DFT results

HSE06 run on PdNiF2 in R-3m, (11-20) surface, 7.1 Å film (remark: doubtful: it includes the strain energy of another functional's geometry) finished: surface formation energy = 0.33 J m-2
MACE-MPA-0+D3(BJ) (machine-learned potential) run on rhombohedral In4Al3P7 in R3m, #160, neutral aluminum self-interstitial (Al_i), 42-atom cell, from the pure elements finished: formation energy = 1.70 eV
HSE06+D3(BJ) run on GeSeTe in P3m1, sheet, 4 layers finished: electronic density of states near the Fermi level (within about 0.2 eV) = 0.412 states/eV per atom
SevenNet-0+D3(BJ) (machine-learned potential) run on Cd2HgTe3 in Cmc21, (100) surface, 13.8 Å film finished: surface formation energy = 0.31 J m-2
HSE06 run on monoclinic InGa3Al2N6 in C2, #5 finished: computed band gap = 3.09 eV
MGGAC run on tetragonal PdNi2Si2 in P4/mbm, #127, neutral missing nickel atom (VNi), 30-atom cell finished: electronic density of states near the Fermi level (within about 0.4 eV) = 0.183 states/eV per atom
r2SCAN run on Ti3NbAl2C2 in P3m1, Hf substituting for Nb, 1 in 4 finished: unit-cell parameter a = 3.075 Å, lattice parameter c = 13.82 Å, avg. dopant–NN distance (3 neighbors) = 2.243 Å, lattice volume change on a per-atom basis = 0.930 %
r2SCAN run on tetragonal Ti4TaCo5 in P4/mmm, #123, (1 1 0) surface plane, 8.2 Å film (remark: doubtful) finished: work function Φ = 4.23 eV
PBEsol run on Ga3N2P in Imm2, (100) surface, 6.8 Å film finished: CBM depth below vacuum = 3.94 eV
vdW-DF3-opt2 run on rhombohedral CaSnN2 in R-3m, #166, neutral interstitial lithium (Li_i), 28-atom cell, from the pure elements finished: formation energy = 2.86 eV
OFR2 run on tetragonal Y8Si5As in I-4, #82, neutral arsenic-on-silicon antisite defect (AsSi) (site 1 of 2), 28-atom cell, from the pure elements (remark: doubtful: it includes the strain energy of another functional's geometry) finished: formation energy = -1.36 eV
PBEsol+SOC run on rhombohedral MnPt2Al4 in R-3m, #166, (0001) surface plane, 13.5 Å film finished: electronic density of states near the Fermi level (within about 0.2 eV) = 0.599 states/eV per atom, maximum local spin moment = 2.266 μ_B, highest atom-resolved orbital moment m_L in absolute value = 0.050 μ_B
PBEsol run on monoclinic Li4NbFe3O12 in P2, #3, neutral lithium-on-iron antisite defect (LiFe) (site 3 of 3), 40-atom cell (remark: not the ground state) finished: total spin moment per cell = 13 μ_B, maximum local spin moment = 2.134 μ_B
r2SCAN run on monoclinic Gd2GeO5 in P21/c, #14 finished: maximum local spin moment = 6.926 μ_B
LDA run on trigonal Ba3Fe2SnO9 in P-3m1, #164 finished: maximum local spin moment = 3.024 μ_B
HSE06 run on hexagonal Ca2PdCuP2 in P-6m2, #187, neutral interstitial oxygen (O_i), 24-atom cell finished: electronic density of states near the Fermi level (within about 0.4 eV) = 0.165 states/eV per atom
PBEsol run on orthorhombic Fr2CdSe2 in Ibam, #72, neutral interstitial hydrogen (H_i), 30-atom cell, from the pure elements finished: formation energy = 1.98 eV
AM05 run on monoclinic Pt2AgB in P21/m, #11, (1 0 0) surface plane, 11.2 Å film finished: work function Φ = 4.98 eV
rev-vdW-DF2 run on cubic ScTiIrNi in F-43m, #216, (1 1 0) surface plane, 4.4 Å film (remark: doubtful: it includes the strain energy of another functional's geometry) finished: surface formation energy = 1.63 J m-2
BEEF-vdW run on WRuNiSi3 in R3m, (11-20) surface, 7.8 Å film (remark: doubtful: it includes the strain energy of another functional's geometry) finished: surface formation energy = 1.73 J m-2
r2SCAN run on trigonal Fe2Rh3Cu in P-3m1, #164, (10-10) surface plane, 10.8 Å film finished: work function Φ = 4.45 eV
HSE12s run on orthorhombic BaCu2P4 in Fddd, #70, (0 1 0) surface plane, 12.6 Å film finished: computed band gap = 0.00 eV
LDA run on NiSi2 in Fm-3m, Re substituting for Ni, 1 in 8 (remark: doubtful: it includes the strain energy of another functional's geometry) finished: energy of substitution = 1.47 eV
optB88-vdW run on triclinic Ag3Zn4Al4 in P-1, #2, neutral zinc-on-aluminum antisite defect (ZnAl) (next to 4 Ag, 3 Al and 5 Zn), 33-atom cell, from the pure elements (remark: doubtful: it includes the strain energy of another functional's geometry) finished: formation energy = -0.04 eV
r2SCAN+D3(BJ)-ATM run on orthorhombic HfZrNb2Sn2 in Fmm2, #42 finished: V/N = 20.9 Å^3/atom
r2SCAN run on LuH3 in P-3c1, Ba substituting for Lu, 1 in 6 finished: computed largest eigenvalue gap in the neighborhood of the Fermi level = 0.376 eV, computed highest occupied to lowest unoccupied eigenvalue gap = 0.000 eV
r2SCAN run on cubic ordered Mg0.5Zn0.5Ag in Fm-3m, #225, (1 1 0) surface plane, 9.0 Å film finished: computed band gap = 0.00 eV
SCAN run on monoclinic ordered Ge0.3125Si0.6875 in Cm, #8 finished: computed largest eigenvalue gap in the neighborhood of the Fermi level = 0.771 eV, computed highest occupied to lowest unoccupied eigenvalue gap = 0.771 eV
PBEsol+SOC run on orthorhombic LiUFe4P4 in Cmmm, #65 finished: electronic density of states near the Fermi level (within about 0.4 eV) = 0.853 states/eV per atom, mixing enthalpy with respect to I4/mmm UFe2P2 and I4/mmm LiFe2P2 = -7.882 meV per atom
PBEsol run on YInI6, neutral yttrium-on-indium antisite defect (YIn) in a sheet, 32-atom cell finished: CBM depth below vacuum = 4.58 eV
HISS run on LiSnBr3 in P21/m, (010) surface, 6.5 Å film finished: ionization potential = 6.69 eV
HSE06 run on rhombohedral HfCoPtIn in R3m, #160, neutral missing cobalt atom (VCo), 32-atom cell finished: electronic density of states near the Fermi level (within about 0.4 eV) = 0.198 states/eV per atom, spin polarization near E_F = 20.43 %, total spin moment per cell = 1.189 μ_B, maximum local spin moment = 1.881 μ_B